Computed values

Q: What does r2SCAN shifted to the HSE06 gap give for AmCm₃(PO₄)₄ (Cm, no. 8)?
A: The refractive index (589 nm, 41° from c) is 1.73, the refractive index at 589 nm for light polarized along b is 1.73 and the index of refraction at 48° to the a-axis for a wavelength of 589 nm is 1.80.

Task: estimate the DFT-r2SCAN result for BaLa₂MnN₄ (Cmcm, no. 63) (remark: metallic, and in good metals electrons carry most of the heat).
Answer: B/G 2.16, longitudinal sound velocity vL 5.13 km s⁻¹, transverse speed of sound 2.74 km s⁻¹, average sound velocity 3.06 km s⁻¹, Debye characteristic temperature 350 K and theoretical minimum κL 0.87 W m-1 K-1

Q: What does r2SCAN+rVV10 give for Ba₃Bi₂ (P3̄m1, no. 164)?
A: The E(VB) − E(VB−1) is 0.93 eV.

Task: estimate the DFT-r2SCAN result for Pd₄CuAg (P4/mmm, no. 123).
Answer: average QTAIM atomic volume of Pd 15.5 Å³, average QTAIM atomic volume of Cu 10.9 Å³ and average QTAIM atomic volume of Ag 15.4 Å³